Calculated properties

With GGA-PBEsol, we obtain for BaAu2O2 (I41/amd) a directional harmonic mean hole mass ⟨1/m_h*⟩⁻¹ of 0.358 m0, a G_Hill of 9.87 GPa, a Young's modulus (Voigt–Reuss–Hill average) of 28.27 GPa, an elastic stiffness constant C11 of 89.91 GPa and an elastic stiffness constant C12 of 35.26 GPa.

With GGA-PBEsol, we obtain for LaPtAsO6 (P312) a Debye temperature from elastic constants of 399.4 K.